[r2SCAN + SOC] bismuth zinc titanate (space group Cm), conduction-band electrons: max. power factor/τ (T = 300 K) = 5.5 ×10¹⁰ W/(m K² s), max. power factor/τ (T = 600 K) = 15 ×10¹⁰ W/(m K² s), max. power factor/τ (T = 900 K) = 24 ×10¹⁰ W/(m K² s)
[HSE06 + SOC] potassium tetrachloropalladate (space group P4/mmm), holes: max. power factor/τ (T = 300 K) = 18 ×10¹⁰ W/(m K² s), max. power factor/τ (T = 600 K) = 22 ×10¹⁰ W/(m K² s), max. power factor/τ (T = 900 K) = 20 ×10¹⁰ W/(m K² s)
[r2SCAN + SOC] Be2 Se3 Zn1 (space group Cc), conduction-band electrons: peak thermoelectric power factor per relaxation time at 300 K for a thermopower magnitude of 100 μV/K or more = 7.8 ×10¹⁰ W/(m K² s)
[HSE] Cs1 Ho1 K2 O8 P2 (space group P-3m1), conduction-band electrons: peak thermoelectric power factor per relaxation time at 300 K for a thermopower magnitude of 100 μV/K or more = 2.8 ×10¹⁰ W/(m K² s), peak thermoelectric power factor per relaxation time at 600 K for a thermopower magnitude of 100 μV/K or more = 7.9 ×10¹⁰ W/(m K² s), peak thermoelectric power factor per relaxation time at 900 K for a thermopower magnitude of 100 μV/K or more = 19 ×10¹⁰ W/(m K² s)
[HSE06 + SOC] Al1 Bi1 Pd2 Zr2 (space group I-42d), holes: peak thermoelectric power factor per relaxation time at 300 K for a thermopower magnitude of 100 μV/K or more = 14 ×10¹⁰ W/(m K² s)
[HSE06 + SOC] Pb2CdUO6 (space group P21/c), electrons (remark: The electrons are so heavy that they may hop rather than move in bands, which the calculation assumes): max. power factor/τ (T = 300 K) = 5.4 ×10¹⁰ W/(m K² s), max. power factor/τ (T = 600 K) = 5.5 ×10¹⁰ W/(m K² s), max. power factor/τ (T = 900 K) = 4.6 ×10¹⁰ W/(m K² s)
[HSE06 + SOC] Al1 Cu2 Ga1 S4 (space group I-42m), conduction-band electrons: max. power factor/τ (T = 300 K) = 3.7 ×10¹⁰ W/(m K² s), max. power factor/τ (T = 600 K) = 14 ×10¹⁰ W/(m K² s), max. power factor/τ (T = 900 K) = 29 ×10¹⁰ W/(m K² s)
[r2SCAN + SOC] Al1 Au1 Te2 (space group Pccm), holes: peak thermoelectric power factor per relaxation time at 300 K for a thermopower magnitude of 100 μV/K or more = 3.3 ×10¹⁰ W/(m K² s), peak thermoelectric power factor per relaxation time at 600 K for a thermopower magnitude of 100 μV/K or more = 21 ×10¹⁰ W/(m K² s)
[r2SCAN + SOC] Mg2SiO4 (space group Fd-3m), holes: max. power factor/τ (T = 300 K) = 40 ×10¹⁰ W/(m K² s), max. power factor/τ (T = 600 K) = 50 ×10¹⁰ W/(m K² s), max. power factor/τ (T = 900 K) = 53 ×10¹⁰ W/(m K² s)
[r2SCAN + SOC] CsICl2 (space group R-3m), electrons: max. power factor/τ (T = 300 K) = 31 ×10¹⁰ W/(m K² s), max. power factor/τ (T = 600 K) = 47 ×10¹⁰ W/(m K² s), max. power factor/τ (T = 900 K) = 44 ×10¹⁰ W/(m K² s)
[r2SCAN + SOC] F1 O4 Sb3 (space group P2₁/c), holes: max. power factor/τ (T = 300 K) = 4.7 ×10¹⁰ W/(m K² s), max. power factor/τ (T = 600 K) = 10 ×10¹⁰ W/(m K² s), max. power factor/τ (T = 900 K) = 16 ×10¹⁰ W/(m K² s)
[r2SCAN + SOC] Cu2 S1 Se2 Sn1 (space group Cmc2₁), holes (remark: The undoped crystal's own electrons and holes change the coefficient by 10 μV/K or more up to 10¹⁹ per cm³ at 300 K, up to 10²⁰ at 600 K and up to 10²⁰ at 900 K, and the second set's often at heavier doping and lower temperature too. Those values, of which some even have their sign reversed, hang on the gap, and on giving electrons and holes the same relaxation time. r2SCAN usually makes a gap too narrow. HSE06 gives these bands a gap of 0.43 eV): max. power factor/τ (T = 300 K) = 11 ×10¹⁰ W/(m K² s), max. power factor/τ (T = 600 K) = 30 ×10¹⁰ W/(m K² s), max. power factor/τ (T = 900 K) = 43 ×10¹⁰ W/(m K² s)
[r2SCAN + SOC] Ag1 La5 Se8 (space group I-4), conduction-band electrons: peak thermoelectric power factor per relaxation time at 300 K for a thermopower magnitude of 100 μV/K or more = 3.4 ×10¹⁰ W/(m K² s), peak thermoelectric power factor per relaxation time at 600 K for a thermopower magnitude of 100 μV/K or more = 10 ×10¹⁰ W/(m K² s)
[r2SCAN + SOC] calcium triphosphide (space group P-1), holes (remark: The undoped crystal's own electrons and holes change the coefficient by 10 μV/K or more up to 10¹⁹ per cm³ at 300 K, up to 10²⁰ at 600 K and up to 10²⁰ at 900 K, and the second set's often at heavier doping and lower temperature too. Those values, of which some even have their sign reversed, hang on the gap, and on giving electrons and holes the same relaxation time. r2SCAN usually makes a gap too narrow. HSE06 gives these bands a gap of 0.33 eV): max. power factor/τ (T = 300 K) = 5.9 ×10¹⁰ W/(m K² s), max. power factor/τ (T = 600 K) = 18 ×10¹⁰ W/(m K² s), max. power factor/τ (T = 900 K) = 30 ×10¹⁰ W/(m K² s)
[r2SCAN + SOC] ordered CdTe₀.₂₅Se₀.₇₅ (space group Pmm2), holes (remark: The undoped crystal's own electrons and holes change the coefficient by 10 μV/K or more up to 10¹⁸ per cm³ at 900 K, and the second set's often at heavier doping and lower temperature too. Those values hang on the gap, and on giving electrons and holes the same relaxation time. r2SCAN usually makes a gap too narrow. HSE06 gives these bands a gap of 1.16 eV): max. power factor/τ (T = 300 K) = 6.3 ×10¹⁰ W/(m K² s), max. power factor/τ (T = 600 K) = 15 ×10¹⁰ W/(m K² s), max. power factor/τ (T = 900 K) = 25 ×10¹⁰ W/(m K² s)
[HSE06 + SOC] As2 Cu1 Ga3 Te2 (space group P-4m2), holes: peak thermoelectric power factor per relaxation time at 300 K for a thermopower magnitude of 100 μV/K or more = 5.2 ×10¹⁰ W/(m K² s), peak thermoelectric power factor per relaxation time at 600 K for a thermopower magnitude of 100 μV/K or more = 24 ×10¹⁰ W/(m K² s)
[HSE06 + SOC] ordered Cd₀.₂₅Zn₀.₇₅Te (space group P-43m), conduction-band electrons: max. power factor/τ (T = 300 K) = 1.3 ×10¹⁰ W/(m K² s), max. power factor/τ (T = 600 K) = 5.3 ×10¹⁰ W/(m K² s), max. power factor/τ (T = 900 K) = 18 ×10¹⁰ W/(m K² s)
[HSE06 + SOC] ordered ZnTe₀.₅Se₀.₅ (space group P-4m2), conduction-band electrons: max. power factor/τ (T = 300 K) = 1.5 ×10¹⁰ W/(m K² s), max. power factor/τ (T = 600 K) = 4.3 ×10¹⁰ W/(m K² s), max. power factor/τ (T = 900 K) = 11 ×10¹⁰ W/(m K² s)
[r2SCAN + SOC] bismuth(III) telluride (space group C2/m), holes (remark: The undoped crystal's own electrons and holes change the coefficient by 10 μV/K or more up to 10¹⁹ per cm³ at 300 K, up to 10²⁰ at 600 K and up to 10²⁰ at 900 K, and the second set's often at heavier doping and lower temperature too. Those values, of which some even have their sign reversed, hang on the gap, and on giving electrons and holes the same relaxation time. r2SCAN usually makes a gap too narrow. HSE06 gives these bands a gap of 0.13 eV): max. power factor/τ (T = 300 K) = 16 ×10¹⁰ W/(m K² s), max. power factor/τ (T = 600 K) = 34 ×10¹⁰ W/(m K² s), max. power factor/τ (T = 900 K) = 44 ×10¹⁰ W/(m K² s)
[r2SCAN + SOC] stibiocolumbite (NbSbO₄), holes: max. power factor/τ (T = 300 K) = 13 ×10¹⁰ W/(m K² s), max. power factor/τ (T = 600 K) = 25 ×10¹⁰ W/(m K² s), max. power factor/τ (T = 900 K) = 31 ×10¹⁰ W/(m K² s)
[r2SCAN + SOC] Sc2(SeO3)3 (space group P63/m), holes (remark: The holes are so heavy that they may hop rather than move in bands, which the calculation assumes): max. power factor/τ (T = 300 K) = 11 ×10¹⁰ W/(m K² s), max. power factor/τ (T = 600 K) = 10 ×10¹⁰ W/(m K² s), max. power factor/τ (T = 900 K) = 9.9 ×10¹⁰ W/(m K² s)
[r2SCAN + SOC] As2 Ca2 Cd1 (space group Cmc2₁), holes: max. power factor/τ (T = 300 K) = 5.0 ×10¹⁰ W/(m K² s), max. power factor/τ (T = 600 K) = 17 ×10¹⁰ W/(m K² s), max. power factor/τ (T = 900 K) = 31 ×10¹⁰ W/(m K² s)
[HSE06 + SOC] ordered MgTe₀.₅Se₀.₅ (space group P3m1), holes: max. power factor/τ (T = 300 K) = 6.3 ×10¹⁰ W/(m K² s), max. power factor/τ (T = 600 K) = 12 ×10¹⁰ W/(m K² s), max. power factor/τ (T = 900 K) = 18 ×10¹⁰ W/(m K² s)
[HSE06 + SOC] Li2IrIn (space group F-43m), electrons: max. power factor/τ (T = 300 K) = 1.2 ×10¹⁰ W/(m K² s), max. power factor/τ (T = 600 K) = 5.0 ×10¹⁰ W/(m K² s), max. power factor/τ (T = 900 K) = 11 ×10¹⁰ W/(m K² s)
[HSE06 + SOC] H7 Na5 O18 Se4 (space group P-1), conduction-band electrons: max. power factor/τ (T = 300 K) = 3.1 ×10¹⁰ W/(m K² s), max. power factor/τ (T = 600 K) = 8.4 ×10¹⁰ W/(m K² s), max. power factor/τ (T = 900 K) = 14 ×10¹⁰ W/(m K² s)
[r2SCAN + SOC] Au2 Se4 Sn1 Sr1 (space group I222), conduction-band electrons (remark: The undoped crystal's own electrons and holes change the coefficient by 10 μV/K or more up to 10¹⁸ per cm³ at 900 K, and the second set's often at heavier doping and lower temperature too. Those values hang on the gap, and on giving electrons and holes the same relaxation time. r2SCAN usually makes a gap too narrow. HSE06 gives these bands a gap of 1.28 eV): peak thermoelectric power factor per relaxation time at 300 K for a thermopower magnitude of 100 μV/K or more = 5.9 ×10¹⁰ W/(m K² s)
[HSE06 + SOC] ordered GaSb₀.₁₂₅As₀.₈₇₅ (space group F-43m), conduction-band electrons: peak thermoelectric power factor per relaxation time at 300 K for a thermopower magnitude of 100 μV/K or more = 0.95 ×10¹⁰ W/(m K² s), peak thermoelectric power factor per relaxation time at 600 K for a thermopower magnitude of 100 μV/K or more = 2.6 ×10¹⁰ W/(m K² s)
[r2SCAN + SOC] NASICON-type silver zirconium phosphate, holes (remark: The holes are so heavy that they may hop rather than move in bands, which the calculation assumes): max. power factor/τ (T = 300 K) = 7.1 ×10¹⁰ W/(m K² s), max. power factor/τ (T = 600 K) = 8.5 ×10¹⁰ W/(m K² s), max. power factor/τ (T = 900 K) = 7.3 ×10¹⁰ W/(m K² s)
[r2SCAN + SOC] Ga1 P1 Pd5 (space group P4/mmm), conduction-band electrons (remark: The undoped crystal's own electrons and holes change the coefficient by 10 μV/K or more up to 10²¹ per cm³ at 300 K, up to 10²¹ at 600 K and up to 10²¹ at 900 K, and the second set's often at heavier doping and lower temperature too. Those values hang on the overlap, and on giving electrons and holes the same relaxation time. r2SCAN can close a real gap): max. power factor/τ (T = 300 K) = 0.35 ×10¹⁰ W/(m K² s), max. power factor/τ (T = 600 K) = 1.2 ×10¹⁰ W/(m K² s), max. power factor/τ (T = 900 K) = 2.8 ×10¹⁰ W/(m K² s)
[HSE06 + SOC] CsMgAsO₄·6H₂O (space group F-43m), holes (remark: The holes are so heavy that they may hop rather than move in bands, which the calculation assumes): max. power factor/τ (T = 300 K) = 16 ×10¹⁰ W/(m K² s), max. power factor/τ (T = 600 K) = 17 ×10¹⁰ W/(m K² s), max. power factor/τ (T = 900 K) = 15 ×10¹⁰ W/(m K² s)
[r2SCAN + SOC] SrZn(OH)₄·H₂O (space group P-1), holes (remark: The holes are so heavy that they may hop rather than move in bands, which the calculation assumes): max. power factor/τ (T = 300 K) = 14 ×10¹⁰ W/(m K² s), max. power factor/τ (T = 600 K) = 15 ×10¹⁰ W/(m K² s), max. power factor/τ (T = 900 K) = 15 ×10¹⁰ W/(m K² s)
[HSE06 + SOC] Ba3Sr3As4P2 (space group P-62m), holes: max. power factor/τ (T = 300 K) = 4.0 ×10¹⁰ W/(m K² s), max. power factor/τ (T = 600 K) = 12 ×10¹⁰ W/(m K² s), max. power factor/τ (T = 900 K) = 17 ×10¹⁰ W/(m K² s)